Simulation summary

Within HSE06 hybrid DFT, Bi4SeS2 in R-3m (remark: doubtful: it includes the strain energy of another functional's geometry) is found to have a formation energy of -0.21 eV per atom.

Within PET-OMat-S (machine-learned potential), Cs2PdIClBr2 in Pm is found to have a formation energy of -1.36 eV per atom.